Within r2SCAN, HoRhO3 (space group #62) is found to have a theoretical density of 9.30 g/cm³ and a formation energy with respect to competing phases of -48 meV atom⁻¹.
SrCa2Mg (space group P4mm) was studied in r2SCAN, where its theoretical density equals 1.98 g/cm³, its formation energy with respect to competing phases equals 32 meV atom⁻¹, its atomisation energy per atom equals 1.94 eV atom⁻¹ and its total density of states (TDOS) at E_F equals 1.05 per eV per atom.
Within r2SCAN, CuHg2AlS4 (space group #121) is found to have a theoretical density of 5.88 g/cm³, a formation energy with respect to competing phases of 32 meV atom⁻¹ and an atomisation energy per atom of 3.10 eV atom⁻¹.
Within r2SCAN, LaZn2Al2 (space group #139) is found to have a theoretical density of 5.46 g/cm³, a formation energy with respect to competing phases of -35 meV atom⁻¹, an atomisation energy per atom of 3.32 eV atom⁻¹ and a total density of states (TDOS) at E_F of 0.30 per eV per atom.
CaRh5As2 (space group Immm) was studied in r2SCAN, where its theoretical density equals 8.95 g/cm³, its formation energy with respect to competing phases equals 65 meV atom⁻¹, its atomisation energy per atom equals 4.94 eV atom⁻¹ and its total density of states (TDOS) at E_F equals 0.57 per eV per atom.
Within r2SCAN, LaZnAl (space group #12) is found to have a theoretical density of 5.55 g/cm³, a formation energy with respect to competing phases of 2 meV atom⁻¹, an atomisation energy per atom of 3.48 eV atom⁻¹ and a total density of states (TDOS) at E_F of 0.36 per eV per atom.
Er2SiBr2 (space group P-3m1) was studied in HSE06+D3, where its theoretical density equals 6.49 g/cm³ and its formation energy with respect to competing phases equals -5 meV atom⁻¹.
Within r2SCAN, Ba4Sc3O10 (space group #139) is found to have a theoretical density of 5.35 g/cm³, a formation energy with respect to competing phases of 91 meV atom⁻¹, an atomisation energy per atom of 5.89 eV atom⁻¹ and a total density of states (TDOS) at E_F of 0.64 per eV per atom.
Within r2SCAN, Ho6SbO12 (space group #148) is found to have a theoretical density of 8.55 g/cm³, a formation energy with respect to competing phases of 21 meV atom⁻¹ and a total density of states (TDOS) at E_F of 0.42 per eV per atom.
HfTi3N4 (space group #65) was studied in PBEsol, where its theoretical density equals 7.95 g/cm³, its formation energy with respect to competing phases equals 31 meV atom⁻¹ and its total density of states (TDOS) at E_F equals 0.41 per eV per atom.
Within r2SCAN+rVV10, Li2HgGeO4 (space group #121) is found to have a theoretical density of 6.30 g/cm³ and an atomisation energy per atom of 4.12 eV atom⁻¹.
MgNi2Sb (space group #225) was studied in r2SCAN, where its theoretical density equals 7.67 g/cm³, its formation energy with respect to competing phases equals 130 meV atom⁻¹, its atomisation energy per atom equals 3.58 eV atom⁻¹ and its total density of states (TDOS) at E_F equals 0.39 per eV per atom.
Within r2SCAN, InTe (space group Pm-3m) is found to have a theoretical density of 7.01 g/cm³, a formation energy with respect to competing phases of 376 meV atom⁻¹ and a total density of states (TDOS) at E_F of 0.60 per eV per atom. In the lab, InTe (tetragonal, I4/mcm) shows a density of 6.29 g/cm³.
Ti2NbZn (space group #139) was studied in r2SCAN+rVV10, where its theoretical density equals 6.49 g/cm³, its formation energy with respect to competing phases equals 55 meV atom⁻¹, its atomisation energy per atom equals 4.65 eV atom⁻¹ and its total density of states (TDOS) at E_F equals 1.00 per eV per atom.
Within r2SCAN, Sc2ZrCo (space group #62) is found to have a theoretical density of 4.94 g/cm³, a formation energy with respect to competing phases of 49 meV atom⁻¹, an atomisation energy per atom of 4.74 eV atom⁻¹ and a total density of states (TDOS) at E_F of 1.02 per eV per atom.
Within r2SCAN+U, Na4Fe(As3O9)2·4H2O (space group #2) is found to have a theoretical density of 3.26 g/cm³ and a formation energy with respect to competing phases of 34 meV atom⁻¹.
Ba2CaC6O6N6 (space group #148) was studied in r2SCAN, where its theoretical density equals 3.63 g/cm³, its formation energy with respect to competing phases equals -16 meV atom⁻¹ and its atomisation energy per atom equals 6.03 eV atom⁻¹.
Within r2SCAN, Zn2SiO4 phase III is found to have a theoretical density of 4.26 g/cm³, a formation energy with respect to competing phases of 14 meV atom⁻¹ and an atomisation energy per atom of 4.93 eV atom⁻¹. As measured, Zn2SiO4 (willemite, R-3) has a density of 4 g/cm³ (specific gravity).
ScMo (space group P4/nmm) was studied in r2SCAN, where its theoretical density equals 5.99 g/cm³, its formation energy with respect to competing phases equals 19 meV atom⁻¹, its atomisation energy per atom equals 4.81 eV atom⁻¹ and its total density of states (TDOS) at E_F equals 0.68 per eV per atom.
Within r2SCAN, Ag3Sb (space group #59) is found to have a theoretical density of 9.50 g/cm³, a formation energy with respect to competing phases of 44 meV atom⁻¹, an atomisation energy per atom of 2.74 eV atom⁻¹ and a total density of states (TDOS) at E_F of 0.20 per eV per atom. Measurements on Ag3Sb (phase not stated) find a density of 9.88 g/cm³.
AgGaGeS4 (space group #1) was studied in r2SCAN, where its theoretical density equals 3.90 g/cm³, its formation energy with respect to competing phases equals 14 meV atom⁻¹ and its atomisation energy per atom equals 3.58 eV atom⁻¹. Experimentally, AgGaGeS4 (Fdd2) has a density of 3.97 g/cm³ (X-ray density, X-ray diffraction).
Ba(BF4)F (space group #31) was studied in r2SCAN, where its theoretical density equals 4.25 g/cm³, its formation energy with respect to competing phases equals -5 meV atom⁻¹ and its atomisation energy per atom equals 5.46 eV atom⁻¹.
Sr2OsTaO6 (space group #12) was studied in r2SCAN, where its theoretical density equals 8.43 g/cm³, its formation energy with respect to competing phases equals 97 meV atom⁻¹, its atomisation energy per atom equals 6.32 eV atom⁻¹ and its total density of states (TDOS) at E_F equals 0.26 per eV per atom.
Within r2SCAN, Th2Mo2C3 (space group #12) is found to have a theoretical density of 10.27 g/cm³, a formation energy with respect to competing phases of -67 meV atom⁻¹, an atomisation energy per atom of 6.94 eV atom⁻¹ and a total density of states (TDOS) at E_F of 0.33 per eV per atom.
Within r2SCAN, thenardite (Na2SO4) is found to have a theoretical density of 2.72 g/cm³, a formation energy with respect to competing phases of -145 meV atom⁻¹ and an atomisation energy per atom of 4.31 eV atom⁻¹. As measured, Na2SO4 (Fddd) has a density of 2.698 g/cm³ (given as specific gravity) and a cohesive energy of 2877.2 kJ/mol (enthalpy of atomisation at 298 K).
Within r2SCAN+rVV10, Sc2RhIn (space group #225) is found to have a theoretical density of 6.67 g/cm³, a formation energy with respect to competing phases of 134 meV atom⁻¹, an atomisation energy per atom of 4.91 eV atom⁻¹ and a total density of states (TDOS) at E_F of 0.55 per eV per atom.
AuSi (space group #63) was studied in r2SCAN, where its theoretical density equals 8.49 g/cm³, its formation energy with respect to competing phases equals 1 meV atom⁻¹, its atomisation energy per atom equals 4.06 eV atom⁻¹ and its total density of states (TDOS) at E_F equals 0.04 per eV per atom.
Within r2SCAN, MgGe(BO3)2 (space group R-3) is found to have a theoretical density of 4.10 g/cm³, a formation energy with respect to competing phases of -3 meV atom⁻¹ and an atomisation energy per atom of 5.98 eV atom⁻¹.
Within r2SCAN, SrCu2As2 (space group #139) is found to have a theoretical density of 6.38 g/cm³, a formation energy with respect to competing phases of 11 meV atom⁻¹, an atomisation energy per atom of 3.66 eV atom⁻¹ and a total density of states (TDOS) at E_F of 0.35 per eV per atom.
Within PBEsol, Fe5Ga2Si (space group R-3m) is found to have a theoretical density of 8.42 g/cm³, a formation energy with respect to competing phases of 57 meV atom⁻¹ and a total density of states (TDOS) at E_F of 0.97 per eV per atom.
Within r2SCAN+rVV10, HgBeS2 (space group #33) is found to have a theoretical density of 5.97 g/cm³, a formation energy with respect to competing phases of 41 meV atom⁻¹ and an atomisation energy per atom of 3.39 eV atom⁻¹.
Li4Fe(P3O9)2·4H2O (space group P-1) was studied in r2SCAN+U, where its theoretical density equals 2.41 g/cm³ and its formation energy with respect to competing phases equals 42 meV atom⁻¹.